Simulation summary

CdAg₅In₂ (space group I4/mmm, No. 139) by PBEsol (remark: doubtful: the cell and its end members may not have kept one structure) -> energy of mixing ΔE_mix (reference states: Ag₃In and Cd₃In, both in space group Pm3̄m) -5.296 meV atom⁻¹
Cd₅AgIn₂ (space group I4/mmm, No. 139) by r2SCAN (remark: doubtful: the cell and its end members may not have kept one structure) -> energy of mixing ΔE_mix (reference states: Ag₃In and Cd₃In, both in space group Pm3̄m) 10.45 meV atom⁻¹